The (112) surface of Ni5Al6 (Immm) (no spin) was studied in r2SCAN, where its surface formation energy equals 1.90 J/m^2.
Within r2SCAN+rVV10, a (101)-oriented Sn4In8Cd3CoAs16 surface (I-4m2, no. 119) is found to have a surface formation energy of 0.80 J/m^2.
The (11-23) surface of Zr2VAl3 (R-3m) was studied in r2SCAN, where its surface formation energy equals 1.94 J/m^2.
a (010)-oriented Ga2Mn4Tc3 surface (P-1, no. 2) was studied in r2SCAN, where its surface formation energy equals 1.90 J/m^2.
a (213)-oriented CuAg2AsSe4 surface (I-42m, no. 121) was studied in r2SCAN+rVV10, where its surface formation energy equals 0.42 J/m^2.
a (10-10)-oriented AlHf3 surface (P6_3/mmc, no. 194) was studied in r2SCAN, where its surface formation energy equals 2.09 J/m^2.
The (112) surface of AgCuCdSnSe4 (I-4) was studied in r2SCAN+rVV10, where its surface formation energy equals 0.56 J/m^2.
Within r2SCAN, a (30-31)-oriented Rh6MgSiAs3 surface (P-6m2, no. 187) is found to have a surface formation energy of 1.54 J/m^2.
Within r2SCAN, a (110)-oriented PtPrSi surface (I4_1md, no. 109) is found to have a surface formation energy of 1.27 J/m^2.
Within PBEsol, a (211)-oriented Ru2ZrY surface (P4/mmm, no. 123) is found to have a surface formation energy of 2.22 J/m^2.
a (100)-oriented SnFeMn2 surface (Imm2, no. 44) was studied in r2SCAN, where its surface formation energy equals 1.38 J/m^2.
a (111)-oriented L12 CuNi3 surface was studied in r2SCAN, where its surface formation energy equals 1.98 J/m^2.